DFT results

Task: estimate the MACE-MPA-0 (machine-learned potential) result for NbZrTa2Si8 (Amm2, No. 38).
Answer: bulk modulus B 172 GPa

Q: What does DFT-PBEsol give for an atomically thin sheet of Bi2SSeTe (in-plane ε_xx = ε_yy = +1.5%)?
A: The mean distance to the closest neighbouring atom is 2.891 Å, the vertical distance between the top and bottom atoms is 7.013 Å, the min. Te–1NN distance is 3.216 Å and the distance from Te to its farthest first-shell neighbor is 3.217 Å.

Task: estimate the DFT-PBEsol result for Ta (Im-3m) (+2.4% uniaxial strain along [110]).
Answer: D(E) averaged from about 0.2 eV below to about 0.2 eV above E_F 1.367 states/eV per atom and average v_F 5.798 10⁵ m/s

Task: estimate the DFT-HSE06 result for In2GaAlO6 (P-6m2, No. 187) (+2% (0001) biaxial strain).
Answer: calculated minimum direct energy gap 3.374 eV

Q: What does rigid-ion Morse (force field) give for gamma-Co2SiO4 (under biaxial strain of +1% in the (001) plane, other dimensions fixed)?
A: The strain energy is 2.317 meV per atom and the average in-plane stress (tensile positive) is 3.715 GPa.

Task: estimate the HSE06@PBE result for Li6F5Br (P2/m, No. 10).
Answer: calculated E_gap 4.23 eV

Q: What does DFT-PBEsol give for ZnGeN2 (R3m, No. 160) (ε_[0001] = -2%, uniaxial)?
A: The strain energy is 4.241 meV per atom and the uniaxial normal stress (compression negative) is -5.757 GPa.

Task: estimate the PET-OMAD-S (machine-learned potential) result for CaCd2P2 (P-3m1, No. 164) (remark: without LO-TO splitting).
Answer: highest-frequency Γ mode without LO–TO splitting 249 1/cm

Task: estimate the DFT-r2SCAN result for MgZr2N3Cl (P4/mmm, No. 123).
Answer: V/N 13.8 Å³/atom

Task: estimate the BLYP result for NaLiTa2O6 (R32, No. 155).
Answer: E_form -2.90 eV atom⁻¹

Q: What does RPBE give for Li4SrSe2I2 (P4/mmm, No. 123) (ε_[110] = +2%, uniaxial)?
A: The CBM effective mass is 0.56 m_e.

Task: estimate the MACE-MPA-0 (machine-learned potential) result for NbRu3O8 (R-3, No. 148) (ε_[1-100] = -2.4%, uniaxial).
Answer: V/N 10.3 Å³/atom